Calculated properties

1. deprotonation of [TiO(C<sub>2</sub>H<sub>3</sub>O<sub>2</sub>)<sub>2</sub>(H<sub>2</sub>O)<sub>2</sub>] to [Ti(C<sub>2</sub>H<sub>3</sub>O<sub>2</sub>)<sub>2</sub>(OH)<sub>3</sub>]⁻ and H⁺ in aqueous solution, ligand, in any protonation state: acetate: ωB97M-V/SMD//B3LYP-D4 with no outer waters and a literature proton hydration energy (remark: this method missed its lab check; the method's mean absolute error on like measurements is 4.1 log units) dissociation constant (pKa, 25 °C) 3.4, standard Gibbs free energy of reaction at 25 °C 19.2 kJ mol⁻¹
2. reaction [Ce(C<sub>2</sub>O<sub>4</sub>)(H<sub>2</sub>O)<sub>7</sub>]⁺ ⇌ [Ce(C<sub>2</sub>O<sub>4</sub>)(OH)(H<sub>2</sub>O)<sub>4</sub>] + 2 H<sub>2</sub>O + H⁺ in aqueous solution, ligand, in any protonation state: oxalate: ωB97M-V/C-PCM//B3LYP-D4 with no outer waters and a literature proton hydration energy (remark: the same calculation in ωB97M-V/SMD missed its lab check; a structure keeps a stray imaginary mode) dissociation constant (pKa, 25 °C) 8.8
3. reaction [Sr(C<sub>2</sub>H<sub>7</sub>O<sub>7</sub>P<sub>2</sub>)(H<sub>2</sub>O)<sub>7</sub>]⁺ ⇌ [Sr(C<sub>2</sub>H<sub>6</sub>O<sub>7</sub>P<sub>2</sub>)(H<sub>2</sub>O)<sub>5</sub>] + 2 H<sub>2</sub>O + H⁺ in aqueous solution, ligand, in any protonation state: 1-hydroxyethane-1,1-diphosphonate: ωB97M-V/SMD//B3LYP-D4 with no outer waters and a literature proton hydration energy (remark: this method missed its lab check; the method's mean absolute error on like measurements is 4.1 log units) dissociation constant (pKa, 25 °C) -5.6, standard Gibbs free energy of reaction at 25 °C -31.8 kJ mol⁻¹
4. deprotonation of [Pb(C<sub>2</sub>O<sub>4</sub>)(H<sub>2</sub>O)<sub>3</sub>] to [Pb(C<sub>2</sub>O<sub>4</sub>)(OH)(H<sub>2</sub>O)<sub>2</sub>]⁻ and H⁺ in aqueous solution, ligand, in any protonation state: oxalate: ωB97M-V/SMD//B3LYP-D4 with 12 explicit outer waters (remark: this method missed its lab check; the method's mean absolute error on like measurements is 1.6 log units) dissociation constant (pKa, 25 °C) 8.0, standard Gibbs free energy of reaction at 25 °C 45.9 kJ mol⁻¹
5. [Sc(C<sub>6</sub>H<sub>4</sub>O<sub>2</sub>)(H<sub>2</sub>O)<sub>4</sub>]⁺(aq) = [Sc(C<sub>6</sub>H<sub>4</sub>O<sub>2</sub>)(OH)(H<sub>2</sub>O)<sub>3</sub>](aq) + H⁺(aq), ligand, in any protonation state: catecholate: ωB97M-V/SMD//B3LYP-D4 with 12 explicit outer waters (remark: this method missed its lab check; the method's mean absolute error on like measurements is 1.6 log units) dissociation constant (pKa, 25 °C) 7.1, standard Gibbs free energy of reaction at 25 °C 40.5 kJ mol⁻¹
6. [Ru(CH<sub>2</sub>N<sub>5</sub>)(H<sub>2</sub>O)<sub>5</sub>]⁺(aq) = [Ru(CH<sub>2</sub>N<sub>5</sub>)(OH)(H<sub>2</sub>O)<sub>4</sub>](aq) + H⁺(aq), ligand, in any protonation state: 5-aminotetrazolate: ωB97M-V/SMD//B3LYP-D4 with 12 explicit outer waters plus a DLPNO-CCSD(T) correction found without them (remark: the same calculation in ωB97M-V/SMD missed its lab check; the method's mean absolute error on like measurements is 1.9 log units) dissociation constant (pKa, 25 °C) 7.7
7. aqueous dissociation ([Pb(C<sub>2</sub>H<sub>7</sub>NO)(H<sub>2</sub>O)<sub>4</sub>]^2+ = [Pb(C<sub>2</sub>H<sub>7</sub>NO)(OH)]^+ + 3 H<sub>2</sub>O + H^+), ligand, in any protonation state: ethanolamine: DLPNO-CCSD(T)/CBS//B3LYP-D4 plus ωB97M-V/SMD solvation with no outer waters and a literature proton hydration energy (remark: the same calculation in ωB97M-V/SMD missed its lab check; the method's mean absolute error on like measurements is 4.4 log units) dissociation constant (pKa, 25 °C) 4.1
8. reaction [Y(C<sub>6</sub>H<sub>4</sub>O<sub>2</sub>)(H<sub>2</sub>O)<sub>7</sub>]⁺ ⇌ [Y(C<sub>6</sub>H<sub>4</sub>O<sub>2</sub>)(OH)(H<sub>2</sub>O)<sub>5</sub>] + H<sub>2</sub>O + H⁺ in aqueous solution, ligand, in any protonation state: catecholate: ωB97M-V/SMD//B3LYP-D4 with no outer waters and a literature proton hydration energy (remark: this method missed its lab check; the method's mean absolute error on like measurements is 4.1 log units) dissociation constant (pKa, 25 °C) 7.3, standard Gibbs free energy of reaction at 25 °C 41.9 kJ mol⁻¹
9. loss of H⁺ and H<sub>2</sub>O from the neutral complex [Ga(C<sub>10</sub>H<sub>13</sub>N<sub>2</sub>O<sub>8</sub>)(H<sub>2</sub>O)] to form [Ga(C<sub>10</sub>H<sub>12</sub>N<sub>2</sub>O<sub>8</sub>)]⁻ in water, ligand, in any protonation state: ethylenediaminetetraacetate: ωB97M-V/C-PCM//B3LYP-D4 with no outer waters and a literature proton hydration energy (remark: the same calculation in ωB97M-V/SMD missed its lab check) dissociation constant (pKa, 25 °C) -6.7
10. aqueous protolysis reaction [Au(C<sub>3</sub>H<sub>4</sub>N<sub>2</sub>)(H<sub>2</sub>O)<sub>3</sub>]³⁺ ⇄ [Au(C<sub>3</sub>H<sub>4</sub>N<sub>2</sub>)(OH)(H<sub>2</sub>O)<sub>2</sub>]²⁺ + H⁺, ligand, in any protonation state: pyrazole: LC-ωPBE-D3(BJ)/SMD//B3LYP-D4 with no outer waters and a literature proton hydration energy (remark: the same calculation in ωB97M-V/SMD missed its lab check; the method's mean absolute error on like measurements is 4.1 log units) dissociation constant (pKa, 25 °C) -14.6
11. [Y(H<sub>2</sub>PO<sub>4</sub>)(H<sub>2</sub>O)<sub>7</sub>]²⁺(aq) + H<sub>2</sub>O(aq) ⇌ [Y(HPO<sub>4</sub>)(H<sub>2</sub>O)<sub>8</sub>]⁺(aq) + H⁺(aq), ligand, in any protonation state: phosphate: LC-ωPBE-D3(BJ)/SMD//B3LYP-D4 with no outer waters and a literature proton hydration energy (remark: the same calculation in ωB97M-V/SMD missed its lab check; the method's mean absolute error on like measurements is 4.1 log units) dissociation constant (pKa, 25 °C) 7.8
12. H⁺ dissociation from aqueous [TeO(C<sub>6</sub>H<sub>4</sub>O<sub>2</sub>)(OH)<sub>3</sub>]⁻ to form [TeO<sub>2</sub>(C<sub>6</sub>H<sub>4</sub>O<sub>2</sub>)(OH)<sub>2</sub>]²⁻, ligand, in any protonation state: catecholate: LC-ωPBE-D3(BJ)/SMD//B3LYP-D4 with no outer waters and a literature proton hydration energy (remark: the same calculation in ωB97M-V/SMD missed its lab check; the method's mean absolute error on like measurements is 4.1 log units) dissociation constant (pKa, 25 °C) 14.7
13. [Mn(C<sub>6</sub>H<sub>5</sub>O<sub>2</sub>)(H<sub>2</sub>O)<sub>4</sub>]⁺(aq) = [Mn(C<sub>6</sub>H<sub>4</sub>O<sub>2</sub>)(H<sub>2</sub>O)<sub>4</sub>](aq) + H⁺(aq), ligand, in any protonation state: catecholate: ωB97M-V/SMD//B3LYP-D4 with 12 explicit outer waters (remark: this method missed its lab check; the method's mean absolute error on like measurements is 1.6 log units) dissociation constant (pKa, 25 °C) 5.1, standard Gibbs free energy of reaction at 25 °C 29.0 kJ mol⁻¹
14. the aqueous equilibrium [Mg(C2O4)(H2O)4] ⇌ [Mg(C2O4)(OH)(H2O)3]⁻ + H⁺, ligand, in any protonation state: oxalate: ωB97M-V/C-PCM//B3LYP-D4 with no outer waters and a literature proton hydration energy (remark: the same calculation in ωB97M-V/SMD missed its lab check) dissociation constant (pKa, 25 °C) 13.9
15. acid dissociation [Ag(C<sub>2</sub>H<sub>4</sub>NO<sub>2</sub>)(H<sub>2</sub>O)<sub>3</sub>] ⇌ [Ag(C<sub>2</sub>H<sub>4</sub>NO<sub>2</sub>)(OH)]⁻ + H⁺ + 2 H<sub>2</sub>O in water, ligand, in any protonation state: glycinate: r2SCAN-D4/SMD//B3LYP-D4 with no outer waters and a literature proton hydration energy (remark: the same calculation in ωB97M-V/SMD missed its lab check; the method's mean absolute error on like measurements is 4.0 log units) dissociation constant (pKa, 25 °C) 9.6
16. aqueous-phase reaction Ge(C<sub>2</sub>H<sub>4</sub>NO<sub>2</sub>)<sub>2</sub>(OH)<sub>2</sub> + H<sub>2</sub>O → Ge(C<sub>2</sub>H<sub>4</sub>NO<sub>2</sub>)<sub>2</sub>(OH)<sub>3</sub>⁻ + H⁺, ligand, in any protonation state: glycinate: PBE0-D3(BJ)/SMD//B3LYP-D4 with 12 explicit outer waters (remark: the same calculation in ωB97M-V/SMD missed its lab check; the method's mean absolute error on like measurements is 2.2 log units) dissociation constant (pKa, 25 °C) 10.2
17. conversion of [As(C<sub>6</sub>H<sub>4</sub>O<sub>2</sub>)(OH)<sub>4</sub>]⁻ into [AsO<sub>3</sub>(C<sub>6</sub>H<sub>5</sub>O<sub>2</sub>)]²⁻ + H<sub>2</sub>O + H⁺ in aqueous solution, ligand, in any protonation state: catecholate: ωB97M-V/SMD//B3LYP-D4 with 12 explicit outer waters (remark: this method missed its lab check; the method's mean absolute error on like measurements is 1.6 log units) dissociation constant (pKa, 25 °C) 9.2, standard Gibbs free energy of reaction at 25 °C 52.4 kJ mol⁻¹
18. deprotonation of [WO<sub>2</sub>(C<sub>2</sub>H<sub>4</sub>O<sub>2</sub>)<sub>2</sub>(OH)<sub>2</sub>] to [WO<sub>2</sub>(C<sub>2</sub>H<sub>3</sub>O<sub>2</sub>)<sub>2</sub>(OH)(H<sub>2</sub>O)]⁻ and H⁺ in aqueous solution, ligand, in any protonation state: acetate: r2SCAN-D4/SMD//B3LYP-D4 with no outer waters and a literature proton hydration energy (remark: the same calculation in ωB97M-V/SMD missed its lab check; the method's mean absolute error on like measurements is 4.0 log units) dissociation constant (pKa, 25 °C) 1.2
19. solution-phase equilibrium [Sn(NH<sub>2</sub>OH)(H<sub>2</sub>O)<sub>4</sub>]²⁺ ⇌ [Sn(NH<sub>2</sub>OH)(OH)(H<sub>2</sub>O)<sub>2</sub>]⁺ + H⁺ + H<sub>2</sub>O (solvent: water), ligand, in any protonation state: hydroxylamine: r2SCAN-D4/SMD//B3LYP-D4 with 12 explicit outer waters (remark: the same calculation in ωB97M-V/SMD missed its lab check; the method's mean absolute error on like measurements is 2.6 log units) dissociation constant (pKa, 25 °C) -0.4
20. solution-phase equilibrium [Hf(C<sub>2</sub>O<sub>4</sub>)(H<sub>2</sub>O)<sub>6</sub>]²⁺ ⇌ [Hf(C<sub>2</sub>O<sub>4</sub>)(OH)(H<sub>2</sub>O)<sub>4</sub>]⁺ + H⁺ + H<sub>2</sub>O (solvent: water), ligand, in any protonation state: oxalate: ωB97M-V/C-PCM//B3LYP-D4 with no outer waters and a literature proton hydration energy (remark: the same calculation in ωB97M-V/SMD missed its lab check) dissociation constant (pKa, 25 °C) -11.0
21. reaction [Ba(C<sub>3</sub>H<sub>3</sub>O<sub>4</sub>)(H<sub>2</sub>O)<sub>8</sub>]⁺ ⇌ [Ba(C<sub>3</sub>H<sub>2</sub>O<sub>4</sub>)(H<sub>2</sub>O)<sub>6</sub>] + 2 H<sub>2</sub>O + H⁺ in aqueous solution, ligand, in any protonation state: malonate: PBE0-D3(BJ)/SMD//B3LYP-D4 with 12 explicit outer waters (remark: the same calculation in ωB97M-V/SMD missed its lab check; the method's mean absolute error on like measurements is 2.2 log units) dissociation constant (pKa, 25 °C) 4.6
22. [Ba(H<sub>2</sub>PO<sub>4</sub>)(H<sub>2</sub>O)<sub>7</sub>]⁺(aq) = [Ba(HPO<sub>4</sub>)(H<sub>2</sub>O)<sub>7</sub>](aq) + H⁺(aq), ligand, in any protonation state: phosphate: ωB97M-V/SMD//B3LYP-D4 with 12 explicit outer waters (remark: this method missed its lab check; the method's mean absolute error on like measurements is 1.6 log units) dissociation constant (pKa, 25 °C) 5.3, standard Gibbs free energy of reaction at 25 °C 30.2 kJ mol⁻¹
23. proton dissociation step [TiF(H<sub>2</sub>O)<sub>5</sub>]^2+ <=> [TiF(OH)(H<sub>2</sub>O)<sub>4</sub>]^+ + H^+ in water: ωB97M-V/SMD//B3LYP-D4 with 12 explicit outer waters (remark: this method missed its lab check; the method's mean absolute error on like measurements is 1.6 log units) dissociation constant (pKa, 25 °C) 3.6, standard Gibbs free energy of reaction at 25 °C 20.8 kJ mol⁻¹
24. [Au(HSO<sub>4</sub>)(OH)(H<sub>2</sub>O)<sub>2</sub>]⁺(aq) = [Au(SO<sub>4</sub>)(OH)(H<sub>2</sub>O)<sub>2</sub>](aq) + H⁺(aq), ligand, in any protonation state: sulfate: DLPNO-CCSD(T)/CBS//B3LYP-D4 plus ωB97M-V/SMD solvation with no outer waters and a literature proton hydration energy (remark: the same calculation in ωB97M-V/SMD missed its lab check; the method's mean absolute error on like measurements is 4.4 log units) dissociation constant (pKa, 25 °C) -9.6
25. aqueous protolysis reaction [Ru(C<sub>2</sub>H<sub>3</sub>N<sub>3</sub>)<sub>2</sub>(H<sub>2</sub>O)<sub>4</sub>]³⁺ ⇄ [Ru(C<sub>2</sub>H<sub>3</sub>N<sub>3</sub>)<sub>2</sub>(OH)(H<sub>2</sub>O)<sub>3</sub>]²⁺ + H⁺, ligand, in any protonation state: 1,2,4-triazole: PBE0-D3(BJ)/SMD//B3LYP-D4 with 12 explicit outer waters (remark: the same calculation in ωB97M-V/SMD missed its lab check; the method's mean absolute error on like measurements is 2.2 log units) dissociation constant (pKa, 25 °C) -0.5
26. the aqueous equilibrium [Cd(C2H3O2)(H2O)6]⁺ ⇌ [Cd(C2H3O2)(OH)(H2O)3] + 2 H2O + H⁺, ligand, in any protonation state: acetate: ωB97M-V/C-PCM//B3LYP-D4 with no outer waters and a literature proton hydration energy (remark: the same calculation in ωB97M-V/SMD missed its lab check) dissociation constant (pKa, 25 °C) 8.1
27. the aqueous equilibrium [Au(NO3)(H2O)3]²⁺ ⇌ [Au(NO3)(OH)(H2O)2]⁺ + H⁺, ligand, in any protonation state: nitrate: PBE0-D3(BJ)/SMD//B3LYP-D4 with 12 explicit outer waters (remark: the same calculation in ωB97M-V/SMD missed its lab check; the method's mean absolute error on like measurements is 2.2 log units) dissociation constant (pKa, 25 °C) -2.5
28. the aqueous equilibrium [Ba(C6H5O7)(H2O)5]⁻ + 2 H2O ⇌ [Ba(C6H5O7)(OH)(H2O)6]²⁻ + H⁺, ligand, in any protonation state: citrate: r2SCAN-D4/SMD//B3LYP-D4 with no outer waters and a literature proton hydration energy (remark: the same calculation in ωB97M-V/SMD missed its lab check; the method's mean absolute error on like measurements is 4.0 log units) dissociation constant (pKa, 25 °C) 18.4
29. the aqueous equilibrium [Ce(HO2)2(H2O)5]²⁺ ⇌ [Ce(HO2)(O2)(H2O)5]⁺ + H⁺, ligand, in any protonation state: peroxide: ωB97M-V/C-PCM//B3LYP-D4 with no outer waters and a literature proton hydration energy (remark: the same calculation in ωB97M-V/SMD missed its lab check) dissociation constant (pKa, 25 °C) -9.3
30. the aqueous equilibrium [Y(C2HO4)(H2O)6]²⁺ + H2O ⇌ [Y(C2O4)(H2O)7]⁺ + H⁺, ligand, in any protonation state: oxalate: PBE0-D3(BJ)/SMD//B3LYP-D4 with 12 explicit outer waters (remark: the same calculation in ωB97M-V/SMD missed its lab check; the method's mean absolute error on like measurements is 2.2 log units) dissociation constant (pKa, 25 °C) -0.6
31. the aqueous equilibrium [La(C5H7O2)(H2O)7]²⁺ ⇌ [La(C5H7O2)(OH)(H2O)4]⁺ + 2 H2O + H⁺, ligand, in any protonation state: acetylacetonate: ωB97M-V/C-PCM//B3LYP-D4 with no outer waters and a literature proton hydration energy (remark: the same calculation in ωB97M-V/SMD missed its lab check) dissociation constant (pKa, 25 °C) 11.7
32. proton dissociation step [Ni(C<sub>3</sub>H<sub>4</sub>N<sub>2</sub>)<sub>2</sub>(H<sub>2</sub>O)<sub>4</sub>]^2+ <=> [Ni(C<sub>3</sub>H<sub>4</sub>N<sub>2</sub>)<sub>2</sub>(OH)(H<sub>2</sub>O)<sub>3</sub>]^+ + H^+ in water, ligand, in any protonation state: imidazole: ωB97M-V/SMD//B3LYP-D4 with no outer waters and a literature proton hydration energy (remark: this method missed its lab check; the method's mean absolute error on like measurements is 4.1 log units) dissociation constant (pKa, 25 °C) 11.6, standard Gibbs free energy of reaction at 25 °C 66.4 kJ mol⁻¹